DFT results

- CaCu3Zn3N (I4/mmm): r2SCAN density 6.56 g/cm³, energy above competing phases 77 meV/atom, cohesive energy 3.14 eV/atom, states at Fermi level 0.19 per eV per atom
- LaRu₃B₂ (P6/mmm): r2SCAN bulk modulus 222 GPa
- Tutton salt K₂Zn(SeO₄)₂·6H₂O: r2SCAN depth of the self-trapped electron's level 3.94 eV, electron self-trapping energy 1.39 eV
- CuPtS2 (Pmmm): r2SCAN net magnetic moment 0.00 μB per atom
- Sr3Al2Mo3O6N6 (Ia-3): r2SCAN net magnetic moment 0.00 μB per atom
- Co₃SnBi (Pnma), (001) surface: r2SCAN (remark: on (001), next to Co, at a higher saddle than the lowest, with the bond at 1.77 Å) transition-state energy for splitting CO2 in r2SCAN 1.05 eV
- W25Re3GeAs (P4mm): r2SCAN volume 15.8 Å³ per atom
- Mg3WO6 (P21/c): HSE06 formation energy -2.53 eV per atom